Computed values

Zr2Fe3Ni (R-3m, rhombohedral), neutral iron-on-zirconium antisite defect, 24-atom supercell, elemental reference states
functional: SevenNet-l3i5 (machine-learned potential)
remark: not the ground state
E_form: 0.85 eV

NaLiSn2Br6 (R3, rhombohedral), neutral lithium-on-tin antisite defect (site 1 of 2), 30-atom supercell, elemental reference states
functional: PBEsol
E_form: -0.74 eV

Ca2Cr3O8 (C2/m, monoclinic), neutral chromium-on-calcium antisite defect, 26-atom supercell, elemental reference states
functional: PBEsol
E_form: 4.12 eV

Pb3SnS4 (Pm, monoclinic), neutral missing sulfur atom (site 3 of 4), 32-atom supercell, elemental reference states
functional: HSE06
remark: doubtful: it includes the strain energy of another functional's geometry
E_form: 2.07 eV

BaLaAl2O6 (Fm-3m, cubic), neutral missing lanthanum atom, 40-atom supercell, elemental reference states
functional: MACE-MPA-0 (machine-learned potential)
E_form: 10.84 eV

ScCu9Al2 (C2/m), neutral Al vacancy, 36-atom cell, from the pure elements
functional: mBEEF
remark: doubtful: it includes the strain energy of another functional's geometry
E_form: 2.00 eV

Sc5SbTe5 (P-1, triclinic), neutral missing tellurium atom (site 1 of 3), 33-atom supercell, elemental reference states
functional: HSE06
remark: doubtful: it includes the strain energy of another functional's geometry
E_form: 3.95 eV

Ga4Al4As7Sb (Cm, monoclinic), neutral missing arsenic atom (site 1 of 7), 32-atom supercell, elemental reference states
functional: PBEsol
remark: doubtful
E_form: 2.88 eV

CsTlBr2 (R-3m, rhombohedral), neutral missing cesium atom, 28-atom supercell, elemental reference states
functional: WC
remark: doubtful: it includes the strain energy of another functional's geometry
E_form: 4.55 eV

Y5Ir4In (P4/mmm, tetragonal), neutral missing yttrium atom (4-fold site), 40-atom supercell, elemental reference states
functional: r2SCAN+SOC
remark: doubtful: it includes the strain energy of another functional's geometry
E_form: 3.33 eV

Mg15Sb (P-6m2, hexagonal), neutral missing magnesium atom (site 5 of 5), 48-site supercell, μ_Sb at the Sb-rich limit
functional: r2SCAN
E_form: 0.70 eV

Hf4Zr3C7 (R-3m), neutral C vacancy (site 4 of 4), 42-atom cell, from the pure elements
functional: MS-B86bl
remark: doubtful: it includes the strain energy of another functional's geometry
E_form: 0.91 eV

RuCoGaSi (F-43m, cubic), neutral gallium-on-silicon antisite defect, 32-atom supercell, elemental reference states
functional: MACE-MPA-0 (machine-learned potential)
E_form: 0.29 eV

Sc3Ag4Ge2 (P31m), neutral Ag interstitial, 27-atom cell, from the pure elements
functional: r2SCAN
E_form: 2.60 eV

La2Co2Si (R-3m, rhombohedral), neutral native lanthanum interstitial, 35-atom supercell, elemental reference states
functional: PET-OMAD-S (machine-learned potential)
E_form: 0.50 eV

In6NAs5 (P3m1), neutral In-on-As antisite (site 5 of 5), 36-atom cell, from the pure elements
functional: r2SCAN+D3(BJ)+SOC
remark: doubtful: it includes the strain energy of another functional's geometry
E_form: 2.27 eV

TiCoAl (I4mm, tetragonal), neutral missing cobalt atom, 27-atom supercell, elemental reference states
functional: rMS-RPBEl
remark: doubtful: it includes the strain energy of another functional's geometry
E_form: 1.38 eV

Hf3Sn2S2Se8 (P-3m1, trigonal), neutral missing sulfur atom, 45-atom supercell, elemental reference states
functional: r2SCAN+D3(BJ)
E_form: 1.74 eV

TaRu5Al4 (P4/mmm), neutral Ru-on-Ta antisite, 40-atom cell, from the pure elements
functional: r2SCAN+SOC
remark: doubtful: it includes the strain energy of another functional's geometry
E_form: 2.45 eV

Hf2V3Pt (R-3m, rhombohedral), neutral platinum-on-vanadium antisite defect, 24-atom supercell, elemental reference states
functional: r2SCAN+rVV10+SOC
E_form: -1.42 eV

Ga2Al2P3As (P3m1), neutral P-on-Al antisite (next to 4 P), 32-atom cell, from the pure elements
functional: PBEsol
E_form: 2.56 eV

WMoSSe3 (P-6m2, hexagonal), neutral selenium-on-tungsten antisite defect (next to 6 S), 36-atom supercell, elemental reference states
functional: TM
remark: doubtful: it includes the strain energy of another functional's geometry
E_form: 5.07 eV

LiSnAs (R-3m, rhombohedral), neutral tin-on-lithium antisite defect, 24-atom supercell, elemental reference states
functional: PET-OMat-S+D3(BJ) (machine-learned potential)
E_form: 2.11 eV

NaIrS2 (R-3m), neutral Na vacancy, 28-atom cell, from the pure elements
functional: GAM
E_form: 1.34 eV

Hf3Co2Zn3 (P31m, trigonal), neutral missing cobalt atom, 24-atom supercell, elemental reference states
functional: PBEsol
E_form: 1.06 eV

FeRhNi2 (P4/mmm, tetragonal), neutral missing rhodium atom, 32-atom supercell, elemental reference states
functional: r2SCAN+rVV10
remark: doubtful: it includes the strain energy of another functional's geometry
E_form: 2.39 eV

Sc2RhIn8 (P4/mmm, tetragonal), neutral missing indium atom (site 1 of 3), 33-atom supercell, elemental reference states
functional: BLYP
remark: doubtful: it includes the strain energy of another functional's geometry
E_form: -0.48 eV

RuCuO4 (Pnc2, orthorhombic), neutral copper-on-ruthenium antisite defect, 24-atom supercell, elemental reference states
functional: TM
remark: doubtful: it includes the strain energy of another functional's geometry
E_form: 3.22 eV

GaGeSb (R-3m, rhombohedral), neutral interstitial hydrogen atom, 24-atom supercell, elemental reference states
functional: HSE06
remark: doubtful: it includes the strain energy of another functional's geometry
E_form: 1.38 eV

Fe2Ni9Cu (P4/mmm, tetragonal), neutral copper-on-iron antisite defect, 48-atom supercell, elemental reference states
functional: PBEsol
E_form: 0.50 eV

Pd9Au2Ag (P4/mmm, tetragonal), neutral interstitial nitrogen atom, 24-atom supercell, elemental reference states
functional: PET-OMat-S (machine-learned potential)
E_form: 2.29 eV

Al8PAs3Sb4 (Pm, monoclinic), neutral missing antimony atom (site 4 of 4), 32-atom supercell, elemental reference states
functional: PBEsol
E_form: 2.81 eV